Q: What does HSE12s give for Al3VZr2 in R-3m, rhombohedral?
A: The net magnetic moment is 0.31 μB per atom.

Task: estimate the HSE06 hybrid DFT result for PbGa2Mg4Ba in P4/mmm, tetragonal.
Answer: elastic constant C33 72.91 GPa, elastic constant C44 34.32 GPa, Poisson's ratio (Hill average) 0.212, longitudinal speed of sound in a polycrystal 4.093 km/s, transverse speed of sound in a polycrystal 2.475 km/s and elastic Debye temperature 273.8 K